Q: What does HSE06 give for an O vacancy with 2 N in place of 2 O beside it near the interface of monoclinic HfO2(001) on amorphous SiO2 (defect depth 0.7 Å from interface 1, host m-HfO2) (remark: one site in one model; a metastable level; involves a charge at which two N have bonded as N2 or its anion; the defect moves or rebonds away from this site; this method missed its lab check)?
A: The E(+5/+4) − Ev, m-HfO2 is 2.03 eV.